According to r2SCAN-L, Li substituting for Pd in Zr2PdAu3 [P4mm] (1 in 4) (remark: doubtful: it includes the strain energy of another functional's geometry) has a substitution energy E_sub of 1.19 eV.
At the r2SCAN+rVV10 level, Ti substituting for Sc (next to 3 Ga, 1 Ni, 4 Ru and 6 Sc) in Sc4Ru2NiGa [R-3m] (1 in 16) shows a substitution energy E_sub of 0.07 eV.
At the r2SCAN+D3(BJ) level, Br_Cl (site 2 of 2) in titanium mercury chloride Ti2HgCl4 [P-1, No. 2] (1 in every 16 substituted) shows a substitution energy E_sub of 0.56 eV.
According to PBEsol, Ge_Si (next to 4 Hf, 2 Si and 3 Zr) in ordered Hf0.5Zr0.5Si [Amm2, No. 38] (1 in every 12 substituted) has a substitution energy E_sub of 0.36 eV.
According to r2SCAN+rVV10, Li_Ni in Zr4FeNi intermetallic [I422, No. 97] (1 in every 4 substituted) has a substitution energy E_sub of 2.24 eV.
At the r2SCAN level, Na_Mg in spinel Mg2VO4 (1 in every 8 substituted) (remark: doubtful: it includes the strain energy of another functional's geometry) shows a substitution energy E_sub of 1.64 eV.
At the mBEEF level, Pb substituting for Ag in AgHg2AlTe4 [I-42m] (1 in 4) (remark: doubtful: it includes the strain energy of another functional's geometry) shows a substitution energy E_sub of 0.72 eV.
At the r2SCAN level, Mo substituting for Cu in Cu [Fm-3m] (1 in 27) (remark: doubtful) shows a substitution energy E_sub of 2.17 eV.
According to BEEF-vdW, Zn substituting for Ge in Ca3Ru4Ge4 [I-43m] (1 in 12) (remark: doubtful: it includes the strain energy of another functional's geometry) has a substitution energy E_sub of 1.41 eV.
At the r2SCAN level, Sn substituting for Ti in Ruddlesden–Popper Sr3Ti2O7 [I4/mmm] (1 in 8) shows a substitution energy E_sub of 5.10 eV.
According to r2SCAN, Cu_Zn (next to 4 Se) in Hg4Zn2Se3Te3 [P3m1, No. 156] (1 in every 6 substituted) has a substitution energy E_sub of 1.47 eV.
According to r2SCAN, Pb_Al in HfTi2Al4 intermetallic [I4/mmm, No. 139] (1 in every 16 substituted) has a substitution energy E_sub of 1.10 eV.
According to HSE06, Zn_Ga in a sheet of BiSb2GaSe6 (1 in every 4 substituted) (remark: doubtful: it includes the strain energy of another functional's geometry) has a substitution energy E_sub of 0.37 eV.
At the PBEsol level, As_Au in A15 V3Au (1 in every 8 substituted) shows a substitution energy E_sub of -1.82 eV.
According to HSE06, Ta_Nb (site 2 of 2) in niobium tin sulfide Nb3SnS6 [P6322, No. 182] (1 in every 12 substituted) has a substitution energy E_sub of 0.09 eV.
At the LDA level, Ga_Si in TiSi2C3 [Imm2, No. 44] (1 in every 10 substituted) (remark: doubtful: it includes the strain energy of another functional's geometry) shows a substitution energy E_sub of 2.40 eV.
At the PBEsol level, Te substituting for Sb (site 4 of 4) in Ga5Al2Sb7 [I-4m2] (1 in 14) (remark: doubtful) shows a substitution energy E_sub of 0.33 eV.
At the r2SCAN+D3(BJ) level, I_Te (6-fold site) in Sb8Te3 [C2/m, No. 12] (1 in every 9 substituted) shows a substitution energy E_sub of 0.15 eV.
According to HSE06, S_B (9-fold site) in iron boride Fe3B4 [Immm, No. 71] (1 in every 20 substituted) (remark: doubtful) has a substitution energy E_sub of 2.28 eV.
According to r2SCAN+rVV10, Cu_Fe in FePd3 intermetallic [P63/mmc, No. 194] (1 in every 6 substituted) (remark: doubtful: it includes the strain energy of another functional's geometry) has a substitution energy E_sub of 0.48 eV.
According to BEEF-vdW, Zn_Pd in palladium nickel aluminum phosphide Pd4NiAlP [P4/mmm, No. 123] (1 in every 16 substituted) (remark: doubtful: it includes the strain energy of another functional's geometry) has a substitution energy E_sub of 0.86 eV.
According to optB88-vdW, Bi_Si in antifluorite Mg2Si (1 in every 16 substituted) (remark: doubtful: it includes the strain energy of another functional's geometry) has a substitution energy E_sub of 0.22 eV.
At the r2SCAN+rVV10 level, Zn substituting for Cu (site 1 of 3) in Ag5Cu3 [P4mm] (1 in 12) (remark: doubtful: it includes the strain energy of another functional's geometry) shows a substitution energy E_sub of -0.39 eV.
At the optB88-vdW level, Rb substituting for Ba (12-fold site) in Ba8Sr6Ir [R-3] (1 in 16) (remark: doubtful: it includes the strain energy of another functional's geometry) shows a substitution energy E_sub of 0.10 eV.
According to HSE06+D3(BJ), Bi substituting for Ti in 1T-TiTe2 [P-3m1] (1 in 9) has a substitution energy E_sub of 3.12 eV.
According to PET-OMAD-S (machine-learned potential), Sn_In in InPS2Se2 [P1, No. 1] (1 in every 6 substituted) has a substitution energy E_sub of 0.74 eV.
According to LDA, P_As in Sc4AsTe3 [Cmmm, No. 65] (1 in every 4 substituted) (remark: doubtful: it includes the strain energy of another functional's geometry) has a substitution energy E_sub of -0.41 eV.
At the r2SCAN+rVV10 level, In_Zn (site 4 of 4) in Mg4Zn4S5Se3 [P3m1, No. 156] (1 in every 12 substituted) (remark: doubtful: it includes the strain energy of another functional's geometry) shows a substitution energy E_sub of 1.83 eV.
According to r2SCAN, Si_Cu in copper tin telluride Cu2SnTe3 [Cm, No. 8] (1 in every 10 substituted) has a substitution energy E_sub of 2.12 eV.
At the AM05 level, Zn substituting for Mn in Sr3MnN3 [Cmcm] (1 in 4) (remark: doubtful: it includes the strain energy of another functional's geometry) shows a substitution energy E_sub of 1.36 eV.
At the r2SCAN level, Hf substituting for W in WMo5Co7 [R3m] (1 in 4) (remark: doubtful) shows a substitution energy E_sub of -0.85 eV.
At the r2SCAN+SOC level, Zn_Al in YPt2Al3 intermetallic [P-3m1, No. 164] (1 in every 27 substituted) shows a substitution energy E_sub of 0.50 eV.